bare TiN(100), H2O adsorbed on a full inhibitor layer of pyridine (bound by pyridine → C5H4N* + ½ H2; 4.5 per nm²), 1.78 nm² cell, gas at 10 Pa by transition-state theory on optB88-vdW//r2SCAN+rVV10 (remark: r2SCAN+rVV10 missed its lab check on layers' densities and losses) → log10 of the equilibrium fractional coverage of the molecular (non-dissociated) precursor state at 250 °C, ignoring its reactions -4.2
amorphous Ga2O3 (a-Ga2O3), H atom (neighbours Ga at 1.59 Å (which has 4 O); nearest O at 2.46 and 2.59 Å) at an O vacancy holding one H (charge +1; as H on metal; the missing O was bonded to 3 Ga; nearest metals Ga at 1.8 Å, Ga at 2.0 Å, Ga at 2.3 Å, Ga at 3.1 Å and Ga at 3.2 Å) by HSE06 on r2SCAN geometries (remark: such values missed their lab check, which had only other elements; a learned potential made the glass) → ²H QCC (C_Q) 0.067 MHz, η (EFG) 0.14
gas-phase dissociative electron attachment e⁻ + MoO2Cl2(SMe2) → MoO2Cl2⁻ + Me2S by B2GP-PLYP-D3(BJ)//ωB97X-D3(BJ) (remark: not checked against measurements) → thermochemical threshold at 0 K -1.69 eV
unimolecular decomposition OsOF4⁻ → O⁻ + OsF4 in vacuum by ωB97M-V//ωB97X-D3(BJ) (remark: not checked against measurements; a ground state's spin is unsure) → 0 K dissociation energy 6.58 eV
GSFE-curve midpoint (u/b = 0.5, b = 1/6[11-2]) on (111) in random fcc Au0.75Pd0.25, segregation-free by DFT (r2SCAN) (remark: not checked against measurements) → γ-surface energy 125 mJ/m²
beta-silicon nitride, H_{i}–Ti_{Si}, charge -2, Cs symmetry, local vibrational mode: the 5th highest of 7, mostly of atoms other than the defect's H by DFT (r2SCAN) → kinetic energy distribution (KED) fraction for the more strongly contributing of 2 N atoms located 2.14 Å from the defect H 0.35, kinetic energy distribution (KED) fraction for the more weakly contributing of 2 N atoms located 2.14 Å from the defect H 0.33, fractional contribution of a nearby silicon atom to the kinetic energy of the mode (greater of 2 such contributions) 0.06, normalised kinetic energy distribution (KED) weight of the Si atom contributing less to the mode out of 2 nearby 0.05, fractional contribution of the defect's hydrogen atom to the kinetic energy of the mode 0.05, mode KE fraction on one Si (1.75 Å from defect H) 0.04
parallel bilayer of InSe with its upper layer shifted 1/6 of the cell's long diagonal from AbbA AbbA stacking, at +4% biaxial strain, sites lettered from the bottom, anions in capitals, AbbA BccB is at 1/3 by r2SCAN+rVV10 (remark: not checked against measurements) → stacking energy relative to AbbA BccB 71.82 meV per unit cell, vdW gap d_vdW (atomic plane to atomic plane) 3.540 Å, Δφ (electrostatic potential in vacuum, above minus below) 4.9 mV
low-density a-InGaZnO4 (ρ = 5.53 g/cm³), Ga atom (bonded to 4 O; 3.66 Å from the defect) at an O vacancy (charge +2; the missing O was bonded to 2 In and 1 Ga; nearest metals In at 2.2 Å, Ga at 2.3 Å, In at 2.4 Å, In at 3.3 Å and Ga at 3.6 Å) by HSE06 on r2SCAN geometries (remark: such values missed their lab check; a learned potential made the glass) → ⁷¹Ga quadrupolar coupling constant C_Q 5.4 MHz
reaction Me-amd* → CH3NC(CH3)NCH2* + H* on Al/Ir-terminated IrAl(110), Me-amd: N,N'-dimethylacetamidinate by r2SCAN+rVV10//rev-vdW-DF2 (remark: the same calculation in rev-vdW-DF2 missed its lab check) → Ea from the adsorbed reactant 0.64 eV
bare molybdenum(110), reaction MoO2Cl2 → MoO2Cl2* (between the inhibitors) at a full inhibitor layer of butanal (bound by butanal → C4H7O* + ½ H2; 5.9 per nm²), 1.54 nm² surface unit cell by r2SCAN+rVV10 (remark: not checked against measurements; the adsorbed precursor is ionized, so this holds only at about one per cell; the top may be a constrained point on the way into the layer) → transition-state energy relative to the adsorbed state 1.21 eV
the reaction Ru(tmm)(CO)3* → Ru(CO)3* + tmm* on Ru(0001), tmm: trimethylenemethane by optB88-vdW//rev-vdW-DF2 (remark: this method puts whole depositions too far uphill) → reaction energy with each species adsorbed separately -1.15 eV
5-layer stack of WSe2 in AbA BcB CbC BaB AbA stacking, stacking listed bottom to top, anions in uppercase by r2SCAN+rVV10 → cell parameter a (kept at the isolated-layer value) 3.303 Å
Si(100)-(2×1), with one F on each dimer atom, etch step (*Si)2SiF2 + H2O(g) → (*Si)SiF2(OH) + *SiH (H2O breaking the Si-Si back bond; once the site has reacted with 1 F2), 1.18 nm² cell by transition-state theory on r2SCAN+rVV10 (remark: this method missed its lab check on barriers) → base-10 logarithm of the reaction rate in s⁻¹ per unoccupied site, starting from the gaseous reactant at 1 Torr and 25 °C -7.7, base-10 logarithm of the reaction rate in s⁻¹ per unoccupied site, starting from the gaseous reactant at 1 Torr and 250 °C -3.7, base-10 logarithm of the reaction rate in s⁻¹ per unoccupied site, starting from the gaseous reactant at 1 Torr and 600 °C -1.4, log₁₀ of the surface reaction rate constant k (s⁻¹) from the adsorbed state at 25 °C -6.0, log₁₀ of the surface reaction rate constant k (s⁻¹) from the adsorbed state at 250 °C 1.5, log₁₀ of the surface reaction rate constant k (s⁻¹) from the adsorbed state at 600 °C 5.5
hydroxyl-covered monoclinic HfO2(001) with 7.6 bridged OH groups per nm², band of the bend of OH bonded to two Hf (the 2nd highest in wavenumber of 5 such; one mode per cell) at the reacting site after the step O-H* + HfCl4 → O-HfCl3* + HCl, 1.1 nm² supercell by r2SCAN+rVV10 (remark: such values missed their lab check in r2SCAN+rVV10; the product may have lower forms) → harmonic frequency 1048 cm^-1, harmonic vibrational frequency upon H-to-D isotopic substitution 766 cm^-1
gas-phase reaction [B(NEtMe)3]2 → 2 B(NEtMe)3 by r2SCAN-D4//PBE0-D3(BJ) (remark: not checked against measurements; a species has a lower, rearranged form; the dimer is a loose pair) → ΔH_diss(298 K) 25.8 kJ mol⁻¹
monoclinic zirconium oxide, As_{O}, charge 0, spin 1/2, on the O site with 3 Zr at a mean 2.09 Å, about C1 symmetry, nucleus: O with 4 Zr at 2.10 to 2.35 Å, 2.88 Å from the atom with the most spin by DD-PBE0 on HSE06 geometries (remark: this charge is never the stable one) → isotropic hyperfine interaction with the oxygen-17 nucleus -9.38 MHz, anisotropic ¹⁷O hyperfine coupling constant b (A∥ = a + 2b) -2.14 MHz, CQ(¹⁷O) -1.09 MHz, net spin within the atom's Voronoi cell 0.017 electrons
gas-phase reaction BH2(OtBu) → BH2(OH) + Me2C=CH2 by transition-state theory on PBE0-D3(BJ) (remark: not checked against measurements) → common logarithm of the unimolecular rate coefficient in the high-pressure limit (s⁻¹), 200 °C -10.2, common logarithm of the unimolecular rate coefficient in the high-pressure limit (s⁻¹), 300 °C -5.9, common logarithm of the unimolecular rate coefficient in the high-pressure limit (s⁻¹), 400 °C -2.9
Si dangling bond (backed by one Ge, one O and one Si) with B in place of the Si near the interface of HfO2/SiO2 on Si0.75Ge0.25(001) strained to Si, 0.6 Å inside Si0.75Ge0.25 from interface 1, the top Si0.75Ge0.25 (001) surface capped by SiO2 by HISS (remark: one site in one model; shallow levels aren't counted) → q (E_VBM ≤ EF ≤ E_CBM, Si0.75Ge0.25) 0.00 e
amorphous SiO2 (1.4 free OH nm⁻²), one impact of a neutral 25 eV H atom, incident along the normal, aimed at a point 0.1 Å from the highest Si atom, on a line that passes 1.28 Å from O at the top and 1.96 Å from H 0.1 Å above the top, slab at 0 K by r2SCAN molecular dynamics (remark: the pseudopotentials make the closest collision's repulsion too low; one trajectory, not a mean; a learned potential made the glass) → largest kinetic energy acquired by a recoiling H atom of the target 0.07 eV
amorphous Al2O3 with 7.2 OH per nm², reaction O-H* + Mo(NtBu)2(NMe2)2 → O-Mo(NtBu)2(NMe2)* + HNMe2 (Mo(NtBu)2(NMe2)2 = bis(tert-butylimido)bis(dimethylamido)molybdenum) at a full inhibitor layer of acetylacetone (enol) (bound by Hacac + OH* → C5H7O2* + H2O; 3.6 per nm²), 1.11 nm² cell, gas at 10 Pa by transition-state theory on r2SCAN+rVV10 (remark: not checked against measurements; a surface atom is drawn up, over an unknown barrier; an unconfirmed saddle; one patch of a glass that a learned potential made; the slab has a lower form; with estimated vibrations) → log10 of the reverse rate constant in s⁻¹ at 250 °C 9.7, log10 γ (γ = reaction probability per collision) at 250 °C -17.6
gaseous TiClI, name: chloroiodotitanium by ωB97M-V//ωB97X-D3(BJ) → energy of the optimised cation relative to the vertically ionised molecule -0.30 eV
CuAu-ordered GaAlAs2 (P-4m2), Sb on Al's site, an ordered alloy by DD-RSH-CAM → max. stable charge state q 2 e
Ti(cyclo[CCHCHCHCHCH]) adsorbed on Si-terminated C54-TiSi2(111) by rev-vdW-DF2 → Bader charge on the adsorbate (net) 0.10 e, adsorption-induced work function change at a coverage of one adsorbate per 1.36 nm² -0.55 eV, highest-frequency harmonic mode of the adsorbate 3120 cm^-1
amorphous phase of In-Ga-Zn-O with 3:1:2 cation stoichiometry, Ga atom (neighbours O at 1.87, 1.89, 1.91, 1.97 and 2.07 Å; nearest metal Ga at 2.95 Å), quenched, defect-free, sample ID 4 by r2SCAN ΔSCF (remark: not checked against measurements; a learned potential made the glass) → ΔBE(Ga 2p) relative to the Ga mean in the defect-free film -0.30 eV